Simulation summary

r2SCAN+rVV10 run on one Sc atom on free-standing monolayer h-BN with a four-atom hole (one N and its three neighbours), where it lands, in a periodic sheet of 68 atoms finished: absolute HOMO level on the vacuum scale, atom side = -5.91 eV, ε_LUMO relative to E_vac on the atom's side = -5.49 eV
DFT-PBEsol run on bcc Nb Σ57 (558)[11̄0] symmetric tilt grain boundary (remark: the same calculation in r2SCAN missed its lab check; may depend on the cell's size) finished: GBE (grain boundary energy) = 0.872 J m⁻²
DFT-r2SCAN run on amorphous oxide with a metal composition of In:Ga:Zn = 10:1:1, In atom (bonded to 6 O; 3.98 Å from the defect) at interstitial H (charge -1; as a hydroxyl; nearest metals Zn at 2.5 Å, In at 2.6 Å, In at 2.7 Å, In at 3.4 Å and In at 3.6 Å) (remark: not checked against measurements; a learned potential made the glass; it may ionize in a larger cell; metals trap two of the electrons, and in HSE06 such forms are almost never as stable as charge +1; includes a lasting rearrangement of the glass; without the cell's charged background, about 0.2 eV higher per unit of positive charge; with the core hole its sign may differ) finished: In 1s XPS binding energy shift (initial-state approximation) referenced to the mean of all In sites in the defect-free film = 0.21 eV, change in the atom's initial-state In 1s binding energy on introducing the defect = 0.00 eV
PBE0-D3(BJ) on r2SCAN+rVV10 geometries run on HfSiO₄ with an amorphous structure, one Ar atom, at the minimum-energy site of one simulation cell, centre 2.76 Å from the closest atom of the guest-free glass, closest contact Ar···O = 2.81 Å (remark: not checked against measurements; a learned potential made the glass) finished: E_sol (vs. free gas, < 0 if bound) = 0.05 eV
optB88-vdW//rev-vdW-DF2 run on CH₃OH on F/Mo(110) at an F precoverage of 7.1 atoms/nm², lateral cell area: 1.12 nm² (remark: the same calculation in rev-vdW-DF2 missed its lab check on clean surfaces) finished: ΔE_ads (negative for stable adsorption) = -0.98 eV, change in adsorbate binding energy from the clean surface (positive = weakened, negative = strengthened) = -0.11 eV
r2SCAN + Boltzmann transport with a constant mean free path run on BaPtSb (P-6m2), r2SCAN structure (remark: this method missed its lab check; without dispersion, so weakly bound layers or chains may lie too far apart; so anisotropic that a polycrystal's value can lie far from the mean) finished: apparent carrier concentration from the magnitude of the mean Hall coefficient at 295 K = 0.923 ×10²² cm⁻³, carrier Hall mobility normalised to a mean free path of 1 nm at 295 K = 3.71 cm²/(V s)
ωB97M-V/SMD//B3LYP-D4 run on the aqueous cleavage of the Ge-Ge bond of GeH(GeH3)(OH)-GeH3 (a cluster model of germanium) by water, 3 further explicit waters, in pure water, direct path with no adduct (remark: this method missed its lab check; in ωB97M-V/SMD it lies below a neighboring minimum, so is no barrier from that side) finished: TS2 free energy referenced to the free reactants (H-transfer step, T = 25 °C) = 126.0 kJ/mol
r2SCAN+rVV10//rev-vdW-DF2 run on elementary step CHNH* + * → CH* + NH* on Al-terminated RuAl(100) (remark: the same calculation in rev-vdW-DF2 missed its lab check) finished: activation energy from the adsorbed reactant = 1.32 eV